First-principles data

Ir (space group Fm-3m, cubic), surface step with line direction [1-12] on the (110) plane, unreconstructed, one layer high, from the vicinal (7 5 -1) surface with terraces 6.6 Å wide
functional: RPBE on rescaled PBEsol geometries
remark: the same calculation in r2SCAN+rVV10 missed its lab check
step formation energy per period: 202 meV
step formation energy per length: 42.5 meV/Å

Co (space group Fm-3m, cubic), B-steps, running along a close-packed direction with triangular microfacets, on the (111) surface, unreconstructed, one layer high, from the vicinal (775) surface with terraces 13.4 Å wide
functional: r²SCAN+rVV10 on rescaled PBEsol geometries
remark: this method missed its lab check
step formation energy per period: 441 meV
step formation energy per length: 178.1 meV/Å

N1 Ti1 (space group Fm-3m, cubic), type A step edge (close-packed, square-microfaceted) on the titanium-terminated (111) face, unreconstructed, one layer high, from the vicinal (223) surface with terraces 12.0 Å wide, second lowest-energy edge termination in PBEsol at midway chemical potentials, whose least coordinated atom is Ti with 3 neighbours, with 0.33 more N atoms per period than the crystal and its terraces would have
functional: GGA-PBEsol
remark: the same calculation in r2SCAN+rVV10 missed its lab check; the unreconstructed terrace may be unstable against steps
step formation energy per period (chemical potentials midway between the pure elements' limits): -393 meV
step formation energy per length (chemical potentials midway between the pure elements' limits): -131.9 meV/Å
step formation energy per period (Ti-rich, at pure Ti's chemical potential): 255 meV
step formation energy per period (N-rich, at pure N's chemical potential): -1040 meV

W (space group Im-3m, cubic), step edge parallel to [01-1] (vicinal tilt toward (111)) between (211) terraces, unreconstructed, one layer high, from the vicinal (433) surface with terraces 6.4 Å wide
functional: LDA on rescaled PBEsol geometries
remark: the same calculation in r2SCAN+rVV10 missed its lab check; not converged with the slab's thickness or the k-mesh; depends on the convention for the terraces' area, here their perpendicular projection
step formation energy per period: 385 meV
step formation energy per length: 86.7 meV/Å